Simulation summary

## amorphous InGaZnO₄ (a-InGaZnO₄), H atom (neighbours Ga at 1.58 Å (which has 3 O), Zn at 1.95 Å (3 O); nearest O at 2.72 and 2.75 Å) at an O vacancy holding one H (charge -1; as H on metal; the missing O was bonded to 2 Ga and 1 Zn; nearest metals Zn at 1.6 Å, Ga at 1.8 Å, Ga at 1.9 Å, Zn at 3.2 Å and In at 3.3 Å)
LAK on r2SCAN geometries results
remark: such values missed their lab check, which had only other elements; a learned potential made the glass; it may ionize in a larger cell; metals trap two of the electrons, and in HSE06 such forms are almost never as stable as charge +1
²H quadrupole coupling C_Q (eQV_zz/h): 0.084 MHz
η (EFG): 0.10